{"formula": "one carbon atom incorporated on the tungsten sublattice of tetragonal WSi2 at 3.1 Å below the silicon-terminated (112) face", "case": "off-site relaxation of C", "xc": "rev-vdW-DF2", "remark": "this method missed its lab check on pure metals; a host atom moved far off its site; metastable, as a structure with a displaced host atom lies lower; reference state: metastable, as a structure with a displaced host atom lies lower", "E_seg (vs. equivalent site 5.1 Å deep, negative when this site is preferred) [eV]": -0.91}
{"formula": "bond scission of adsorbed BHN(CH3)2 that gives BN(CH3)2* and H* on molybdenum (110)", "xc": "RPBE//rev-vdW-DF2", "remark": "not checked against measurements", "reaction energy relative to isolated adsorbed species, without coadsorbate interactions [eV]": -0.05}